| Formula | Symmetry | Case | Functional | Remark | Result |
|---|---|---|---|---|---|
| intermetallic Ag<sub>8</sub>Sn | I4/mmm | - | r²SCAN+SOC | - | calculated band-gap energy 0.00 eV |
| lead cadmium tin selenide PbCdSn<sub>2</sub>Se<sub>4</sub> | Pm | - | mBEEF | - | calculated energy separation between the highest filled and lowest empty states 0.000 eV |
| Zr10MoW | P-1 | - | HSE | - | ΔE<sub>f</sub> 0.08 eV per atom |
| tantalum niobium silicide TaNb<sub>2</sub>Si<sub>2</sub> | P4/mbm | (100) face, thickness t = 6.7 Å | HSE | - | vacuum work function 4.25 eV |
| CSi<sub>8</sub>Sn(11-20) | R3m | thickness t = 7.5 Å | HISS | doubtful | EA 5.18 eV |
| Sc3GaAl2N6 | P-3m1 | neutral Sc vacancy (site 1 of 2), 48-atom cell | r²SCAN | - | average outward displacement of the defect's nearest neighbors 0.080 angstrom; max. displacement of host atoms 0.097 angstrom |
| AlB<sub>4</sub>InN<sub>6</sub> | P3m1 | Ge-on-B substitution (site 1 of 4), dopant: Ge, 25% | AK13 | doubtful: the moment doesn't fit the electron count, so bands are partly filled on this k-mesh | total magnetic moment per cell 0.877 Bohr magnetons; max. atomic spin moment m<sub>s</sub> 0.235 Bohr magnetons |
| Sc6CN2 | C2/m | (100) surface, 13.7 Å film | GGA-PBEsol | - | near-Fermi-level density of states (DOS, window half-width ≈ 0.2 eV) 0.717 states/eV per atom |